Calculated properties

According to ωB97M-V//r2SCAN+rVV10, SiHCl3 on the (111) face of fluorinated bixbyite Y2O3 with 3.1 bridging F/nm² (coverage 0.52 per nm², reacted: split into SiHCl2 (on O and Y) and Cl (on Y), 1 Si-Cl bond opened) (remark: not checked against measurements; other products may be lower) has a reactive adsorption energy relative to the gas-phase molecule (negative = exothermic) of -3.29 eV. According to RPBE//r2SCAN+rVV10, the ligand transfer F* + HCOOH → HCOO* + HF, which hands HCOO to a top Hf atom (originally bonded to 6 F) on amorphous HfF4 (1.39 nm² cell) (remark: not checked against measurements; one site of one small amorphous model) has a ΔE_ads before reaction (negative if bound) of -0.63 eV, an energy change of reaction, separated reactants to products after desorption of 0.23 eV, a reaction energy from the separated reactants to the adsorbed products, before desorption of 0.11 eV, a desorption energy (E_des) of the gas-phase product of 0.12 eV and a reaction energy with the surface in its lowest-energy configuration found, separated reactants to separated products of 0.22 eV. According to r²SCAN, oxygen-vacancy–sulfur complex near the interface of an amorphous Al2O3 film on amorphous InGaZnO4 (5.1 Å into the amorphous Al2O3 from interface 1) (remark: one site in one model; a nearby site is lower; a lower state of another sort isn't counted; a lower structure may be missing; the passivant doesn't stay bonded at the defect; the defect moves or rebonds away from this site; an unsure charge correction; not checked against measurements) has an energy gain on capture of a free S atom (positive if bound), Fermi level at the a-InGaZnO4 valence band maximum of 4.11 eV. At the r2SCAN-D4/SMD//B3LYP-D4 level, the oxidation of the Ge–Si bond in GeH(SiH3)(OH)-SiH3 (a cluster model of SiGe) by aqueous H2O2 in the presence of F⁻ (3 further explicit waters, etchant at 1 mol/L, its parts already together, multistep oxidation) (remark: this method missed its lab check) shows a Gibbs free energy of the reactant complex relative to the separated reactants at 25 °C of 5.5 kJ mol⁻¹, a ΔG at 25 °C from the separated reactants to the first transition state (Si–O bond formation with hydrogen transfer) of 57.4 kJ mol⁻¹, a free energy of INT1 (bond still intact) relative to isolated reactants at 25 °C of 45.9 kJ mol⁻¹, a free energy of the second transition state (2 hydrogen transfers) with respect to the isolated reactants at 25 °C of 57.4 kJ mol⁻¹, a relative Gibbs free energy of intermediate 2 vs. separated reactants, target bond still intact, at 25 °C of 47.9 kJ mol⁻¹ and a Gibbs energy of the third transition state relative to the separated reactants (Ge-O forms, Ge-Si breaks, O-O breaks and 2 H transfers, 25 °C) of 50.4 kJ/mol. At the r2SCAN + T-matrix and Boltzmann transport level, interstitial B (B_i) in zinc-blende GaP in F-43m (charge +1, no free-carrier scattering, 1e20 defects/cm³) (remark: this method missed its lab check on dopants that give free carriers; the defect's scattering is probably a little low) shows a mean phonon scattering rate at 0.5 THz due solely to defect-induced IFC changes of 0.097 ns⁻¹, a mean phonon scattering rate at 1 THz due solely to defect-induced IFC changes of 2.6 ns⁻¹, a mean phonon scattering rate at 1.5 THz due solely to defect-induced IFC changes of 89 ns⁻¹, a mean phonon scattering rate at 2 THz due solely to defect-induced IFC changes of 77 ns⁻¹ and a mean phonon scattering rate at 3 THz due solely to defect-induced IFC changes of 67 ns⁻¹. According to r2SCAN+rVV10//rev-vdW-DF2, the surface reaction CH3N(CH3)CH2C(CH2)O_ads → CH3N(CH3)CHC(CH2)O_ads + H_ads on NiSi(010) terminated by both Ni and Si atoms (axis convention b < a < c) (remark: the same calculation in rev-vdW-DF2 missed its lab check) has a forward barrier Ea,fwd, referenced to the adsorbed reactant of 0.80 eV. According to ωB97M-V/C-PCM//B3LYP-D4, acetic-acid cleavage of the Si–N bond in SiF3–N(SiH3)2 (Si3N4 cluster model) in aqueous solution (3 further explicit waters, etchant at 1 mol/L, associative path) (remark: this method missed its lab check) has a free energy of the adduct INT4 relative to the isolated reactants at 25 °C of 9.5 kJ mol⁻¹, a G(TS5) − G(separated reactants) for Si–N scission and H transfer at 25 °C of 28.9 kJ mol⁻¹ and a Gibbs free energy change from the separated reactants to the product complex at 25 °C of 5.1 kJ mol⁻¹. At the transition-state theory on HSE06-D3(BJ)//r2SCAN+rVV10 with a CCSD(T) cluster correction level, the reaction N-SiH(NMe2)2* + NH2 → N-SiH(NH2)(NMe2)* + NMe2 (ligand's substitution by a radical; following N-H* + SiH(NMe2)3 → N-SiH(NMe2)2* + HNMe2; the grafted Si is bonded to one NH of the surface) on β-Si3N4(0001) terminated with 6.0 NH2 and 6.0 NH groups per nm² (1.50 nm² cell) (remark: not checked against measurements; a barrierless path may exist) shows a log10 of the reaction rate per free site in s⁻¹ from the gas at 1 Torr and 100 °C of -1.9, a log10 of the reaction rate per free site in s⁻¹ from the gas at 1 Torr and 200 °C of -1.1, a log10 of the reaction rate per free site in s⁻¹ from the gas at 1 Torr and 300 °C of -0.5 and a log10 of the reaction rate per free site in s⁻¹ from the gas at 1 Torr and 400 °C of -0.1. According to RPBE//rev-vdW-DF2, the reaction NH2NH* → NHNH* + H* on Ir(100) (remark: not checked against measurements) has a reaction energy with each species adsorbed separately of -0.74 eV. At the PBEsol level, the band of the Zn-O stretch of O bonded to Hf and Zn (one mode per cell) at the reacting site after the step Zn-O-H* + Hf(NMe2)4 → Zn-O-Hf(NMe2)3* + HNMe2 (earlier: ZnMe2 binds at O-H and loses Me as CH4, then H2O replaces the grafted group's Me with OH, releasing CH4) on α-cristobalite SiO2(101) with 4.9 single silanols per nm² (1.6 nm² cell) (remark: the product may have lower forms) shows a mean bond length ⟨r⟩ of the stretching bonds of 1.971 Å. At the r2SCAN on r2SCAN+rVV10 geometries level, a surface O atom (bonded to 3 In, and to Mg of the adsorbate; 0.4 Å below the adsorbate-free surface's top heavy atom) beside the adsorbed product of the step O-H* + MgCp2 → O-Mg(C5H5)* + CpH on hydroxyl-terminated bixbyite In2O3(111) with 3.4 bridging OH groups per square nanometer (coverage 0.56 per nm²) (remark: the product may have lower forms) shows an O Bader charge (ground state) of -1.37 e and a QTAIM charge of O in the presence of the core hole, including the hole's charge of -0.85 e. At the LC-ωPBE-D3(BJ)/SMD//B3LYP-D4 level, the aqueous cleavage of the Si-O bond of Si(OH)3-OB(OH)3⁻ (a cluster model of borosilicate glass) by H3PO4 with H3O⁺ (3 further explicit waters, etchant at 1 mol/L, its parts already together, an alternative to the lowest path found, associative path) (remark: this method missed its lab check) shows an overall free-energy barrier ΔG‡ (25 °C, largest climb from the reactants or any earlier minimum) of 58.3 kJ mol⁻¹. According to r2SCAN on r2SCAN+rVV10 geometries, an unsupported (001) nanosheet comprising 6 cationic layers of m-ZrO2 (P21/c) (2×1 cell, bare, doped with 1 Al for Zr and 1 F for O per 54 Å² cell, dopants in the outermost cation layer) (remark: not checked against measurements) has an Al solution energy with corundum Al2O3 and HF as sources and monoclinic ZrO2 and H2O as sinks of -1.459 eV per Al and a change in vacuum-level offset upon doping (face nearer the dopants minus far face) of 0.35 eV. At the rev-vdW-DF2 level, an ordered monolayer of the carboxylic acid C5H10O2 (R-COOH → RCOO* + H*, R = butyl, H* on a surface anion) on clean RuO2(110) surface (3.4 molecules per nm², 2 per cell) (remark: this kind of calculation missed its lab check; r2SCAN+rVV10's magnetism here may be an artefact; without spin, though the layer may be magnetic) shows a height of the monolayer's topmost atom above that of the uncoated surface, excluding hydrogen atoms of 3.9 Å. At the transition-state theory with Eckart tunneling on ωB97M-V//ωB97X-D3(BJ) level, the gas-phase ligand transfer Ta(N(CH3)2)5 + SiH2Cl2 -> TaH(N(CH3)2)4 + SiHCl2N(CH3)2 (remark: not checked against measurements; overstated, as the saddle lies below the reactants) shows a decadic logarithm of the reaction rate constant in cm³ per molecule per second at 100 °C in the high-pressure limit of -18.8, a decadic logarithm of the reaction rate constant in cm³ per molecule per second at 200 °C in the high-pressure limit of -18.6, a decadic logarithm of the reaction rate constant in cm³ per molecule per second at 300 °C in the high-pressure limit of -18.4 and a decadic logarithm of the reaction rate constant in cm³ per molecule per second at 400 °C in the high-pressure limit of -18.3. At the r²SCAN level, interstitial O in InAl3P4 in P-43m (an ordered alloy) (remark: this charge state isn't settled) shows a minimum O–P interatomic distance in charge state +2 of 1.66 Å. At the r2SCAN with HSE06 band edges level, Ce replacing Si (Ce_Si) in ordered Ge0.25Si0.75 in P-4m2 (an ordered alloy, on the 2g site with 2 Si + 2 Ge neighbours at a mean 2.38 Å) (remark: this method missed its lab check) shows a highest stable defect charge state of 1 e and a lowest stable defect charge state of -1 e. At the rev-vdW-DF2 level, interstitial N in the Ru(10-11) subsurface (the most weakly bound atom of an adsorbed layer of 4.5 N atoms/nm² (3 per cell), with the others left on the surface, most stable site up to 2.15 Å deep) (remark: this method missed its lab check on pure metals) shows an energy relative to the adsorbed state N* of 1.71 eV. According to HSE06, a Sb monovacancy (V_Sb) in zinc-blende GaSb in F-43m (net spin 1 μB at charge 0 and 0 μB at charge -1) (remark: one charge is never the lowest (negative U); the same atoms are lower as another defect; one vibration describes it poorly; such values missed their lab check) has an effective vibrational energy ħΩ of the charge 0 state along the 0/-1 configuration coordinate of 7 meV, a HR factor, q = -1, starting at the q = 0 geometry of 46 and an effective vibrational energy ħΩ of the charge -1 state along the 0/-1 configuration coordinate of 9 meV. At the LAK on r2SCAN geometries level, an O atom (bonded to 2 In and 1 Zn; 2.85 Å from the defect) at interstitial H (charge -1; as H on metal; nearest metals Zn at 1.7 Å, In at 1.9 Å, Zn at 2.8 Å, Zn at 3.0 Å and Zn at 3.4 Å) in In-Zn-O in the amorphous phase (In:Zn at. ratio 2:1) (remark: such values missed their lab check; a learned potential made the glass; usually not the lowest form at this charge; includes a lasting rearrangement of the glass) shows a C_Q(¹⁷O) of 4.72 MHz. At the DD-r2SCAN level, the Ge-Zr pair (Ge_La–Zr_La) in hexagonal La2O3 in P-3m1 (in its lowest form at each charge) (remark: not checked against measurements) shows a lowest principal elastic dipole moment at charge +2 and EF = Ev (positive sign: defect expands the lattice) of -20.7 eV, an elastic dipole P_mid (intermediate eigenvalue, positive for outward expansion of the crystal), charge +2, EF = VBM of -16.9 eV and a P_max(q = +2, EF = E_VBM), largest eigenvalue of the elastic dipole tensor (positive = expansion) of 3.7 eV. At the r2SCAN on HSE06 geometries level, F on O's site next to Hf on Al's site in alpha-Al2O3 in R-3c (charge -1, spin 1/2, about C1 symmetry, nucleus: O with 4 Al at 1.86 to 1.98 Å, 3.28 Å from the atom with the most spin) shows an eQV_zz/h at the ¹⁷O nucleus of 2.36 MHz and a local spin population from Voronoi analysis of 0.015 electrons. According to harmonic transition-state theory on optB88-vdW//rev-vdW-DF2, the reaction SiCl3N(C(CH3)(NCH3))(CH3)* → Me-amd* + SiCl3* on Sc/Si-terminated ScSi(010) (axes c < a < b) (Me-amd: N,N'-dimethylacetamidinate) (remark: the same calculation in rev-vdW-DF2 missed its lab check on barriers; only an estimate, as no saddle converged; a reactant or product has no intact minimum) has a log10(k_rev/s⁻¹) at 300 °C, per site at unit coverages of -8.6. According to transition-state theory on RPBE with PBEsol's prefactor, a single Bi adatom at a B step (with a triangular microfacet) of Rh(111) (remark: the same calculation in r2SCAN+rVV10 missed its lab check on barriers; the prefactor is assumed, and may be tenfold off) has an interlayer mass-transport rate per path, exchange mechanism, downward, at 25 °C of 110 s⁻¹, an interlayer mass-transport rate per path, exchange mechanism, downward, at 100 °C of 12000 s⁻¹, an interlayer mass-transport rate per path, exchange mechanism, downward, at 250 °C of 2.4e+06 s⁻¹ and an interlayer mass-transport rate per path, exchange mechanism, downward, at 400 °C of 4.6e+07 s⁻¹.